## Pd2Si (P-62m), dissolved Ta, rich limits set by the pure elements or spontaneous vacancies, ignoring other compounds
r²SCAN results
remark: this method missed its lab check
activation energy for Pd-vacancy-mediated diffusion at equilibrium under Pd-rich conditions, referenced to the most stable site: 4.55 eV
Si-rich equilibrium activation enthalpy of diffusion via V_Pd, with its most stable site as the zero of energy: 2.09 eV